First-principles data

r2SCAN run on rhombohedral AlBPN (space group R3m) finished: ρ_calc = 2.99 g/cc, formation energy ΔEcp relative to the most competing phases = 189 meV/atom, cohesion energy = 5.36 eV per atom
r2SCAN run on cubic lithium titanium nitride (Li3TiN2) (space group Ia-3) finished: ρ_calc = 2.85 g/cc, formation energy ΔEcp relative to the most competing phases = 114 meV/atom, cohesion energy = 4.12 eV per atom, total density of states (TDOS) at EF = 0.36 per eV per atom
r2SCAN+U run on Co2FeSbO6 (space group Pna21) finished: ρ_calc = 5.81 g/cc, formation energy ΔEcp relative to the most competing phases = 25 meV/atom
r2SCAN+U run on trigonal ruthenium tungsten oxide (Ru2WO6) (space group P321) finished: ρ_calc = 8.18 g/cc, formation energy ΔEcp relative to the most competing phases = 53 meV/atom
r2SCAN+rVV10 run on orthorhombic tungsten arsenide (WAs2) (space group Cmc21), ISPIN = 1 finished: ρ_calc = 10.90 g/cc, cohesion energy = 4.88 eV per atom, total density of states (TDOS) at EF = 0.176 per eV per atom
r2SCAN+U run on monoclinic copper iron ruthenium oxide (CuFeRu2O6) (space group C2/m) finished: ρ_calc = 6.21 g/cc, formation energy ΔEcp relative to the most competing phases = 100 meV/atom, total density of states (TDOS) at EF = 0.27 per eV per atom
r2SCAN run on monoclinic GaGeSi2N5 (space group Cm) finished: ρ_calc = 4.31 g/cc, cohesion energy = 5.15 eV per atom
rev-vdW-DF2 run on trigonal GeAs2S (space group P-3m1) finished: ρ_calc = 4.69 g/cc, formation energy ΔEcp relative to the most competing phases = 35 meV/atom, total density of states (TDOS) at EF = 0.12 per eV per atom